According to rev-vdW-DF2, Ir(Me-amd)(CO) adsorbed on Al/Ir-terminated IrAl(110) (Me-amd: N,N'-dimethylacetamidinate) has a net QTAIM charge on the adsorbate of -1.18 e, an adsorbate-induced work function change, one adsorbate per 1.02 nm² of -1.08 eV and an upper end of the adsorbate's harmonic vibrational spectrum of 3075 cm^-1.
According to DD-PBE0 on HSE06 geometries, Fe substituting for Hf (Fe_Hf) in HfZrO₄ [Pc, #7] (polar orthorhombic phase, Hf and Zr in alternate (001) planes, charge 0, spin 3, about C1 symmetry, nucleus: Hf with 7 O at 2.02 to 2.31 Å, 4.0 Å from the atom with the most spin) (remark: hardly checked against measurements for such a metal; a lower, rearranged state exists; the isotropic part lacks core polarization) has a ¹⁷⁷Hf isotropic hyperfine parameter a_iso of -1.90 MHz and an axial part (A∥ − A_iso)/2 of the ¹⁷⁷Hf hyperfine tensor of 0.04 MHz.
According to RPBE on r2SCAN geometries, Al substituting for Ti (Al_Ti) in RuTi [Pm3̄m, #221] (chemical potentials bounded by the elemental phases or spontaneous vacancy formation, competing compounds not considered) (remark: not checked against measurements) has a defect formation energy of dissolved Al, Ru-rich chemical potentials, bulk Al reference of -1.87 eV and a defect formation energy of dissolved Al, Ti-rich chemical potentials, bulk Al reference of -0.38 eV.
At the HSE06 ΔSCF on r2SCAN+rVV10 geometries level, a C atom (bonded to H and 2 C; one of 3 alike) of intact adsorbed MgCp2 on Si(100)-(2×1), with one NH2 and one H on each dimer, and every NH2 on the same side of the row (coverage 0.85 per nm²) (remark: not checked against measurements; partly dissociated, with a bond stretched by over 18%) shows a C 1s core-level shift (CLS) referenced to the C atom with H, 2 C and Mg neighbors in an isolated MgCp2 molecule of -2.86 eV.
According to CCSD(T)//ωB97X-D3(BJ), the gas-phase dissociative ionization e⁻ + CH2Br → CH2 + Br⁺ + 2 e⁻ (remark: not checked against measurements) has a thermodynamic energy threshold E_thr at 0 K of 15.01 eV.
According to rev-vdW-DF2, the band of the bend of OH bonded to two Al (mixed with the Al-O stretch of OH bonded to two Al; the 5th highest in wavenumber of 5 such; 2 modes per cell) at the reacting site after the step O-H* + MoCl5 → O-MoCl4* + HCl on surface-hydroxylated α-Al₂O₃(0001) with bridge-bonded OH at an areal density of 15.3 nm⁻² (lateral cell size 1.4 nm²) (remark: not checked against measurements; the product may have lower forms; less sure, as it couples to atoms that were held) has an IR intensity per cell from the dynamic dipole normal to the surface of 22 km/mol.
According to harmonic transition-state theory on optB88-vdW//rev-vdW-DF2, CH₂CH₂I(a) → CH₂CHI(a) + H(a) on the Cu(111) facet (remark: the same calculation in rev-vdW-DF2 missed its lab check on barriers; only an estimate, as no saddle converged; a reactant or product has no intact minimum) has a log10 of the reverse rate constant in s⁻¹ at 300 °C, per site at unit coverages of 5.8.
According to HSE06 on r2SCAN geometries, an O atom (bonded to 1 In, 1 Ga and 1 Zn; 3.03 Å from the defect) at interstitial H (charge -1; as H on metal; nearest metals Ga at 1.6 Å, Zn at 2.0 Å, Ga at 2.7 Å, Ga at 2.8 Å and Zn at 3.0 Å) in a-InGaZnO₄ cooled at a rate of 3 × 10¹² K/s (remark: such values missed their lab check; a learned potential made the glass; usually not the lowest form at this charge) has a NQCC C_Q for ¹⁷O of 4.76 MHz.
According to rev-vdW-DF2, SiF₂* on Si-terminated Mo₃Si(110) (remark: this method missed its lab check on binding energies) has a harmonic-oscillator adsorption free energy at 10 Pa, 200 °C of -0.67 eV, a harmonic-oscillator adsorption free energy at 10 Pa, 300 °C of -0.42 eV and a harmonic-oscillator adsorption free energy at 10 Pa, 400 °C of -0.17 eV.
According to HSE06, the As self-interstitial (Asᵢ) in zinc-blende GaAs (most favourable atomic arrangement for each defect charge) has a lowest eigenvalue of the elastic dipole tensor in charge state 0 (positive for lattice expansion) of 6.4 eV, an intermediate eigenvalue of the elastic dipole tensor in charge state 0 (positive for lattice expansion) of 11.6 eV and a largest eigenvalue of the defect force-dipole tensor at charge 0 (positive when the defect expands the lattice) of 17.6 eV.
At the HSE06 level, an O atom (bonded to 2 Si at 1.63 Å with an angle of 151°; 6.0 Å from the defect's centre; 5.0 Å into the amorphous SiO2 from the interface) at interstitial H (charge +1; 4.7 Å into the amorphous SiO2 from the interface) in a stack of SiO2 on Si(001) under 1.5% biaxial tension (remark: one small model of the interface) shows a ground-state IAO charge of O of -0.92 e.
According to rev-vdW-DF2, MoH2Cp2 adsorbed on Si-terminated tetragonal MoSi2(112) precovered with 15.7 Si per nm² (simulation cell of 1.65 nm² in the surface plane) (remark: the surface itself rearranges; the layer rearranges into a lower form than its reference; an adsorbed state may be short-lived; the search may have missed a lower arrangement of the layer; the layer is metastable) has a shortest Mo–Si bond length between adsorbate and surface of 2.68 angstrom, a longest molybdenum-carbon bond length in the adsorbate of 2.35 angstrom, a longest intra-adsorbate C-C bond length of 1.44 angstrom and a longest molybdenum-hydrogen bond length in the adsorbate of 1.71 angstrom.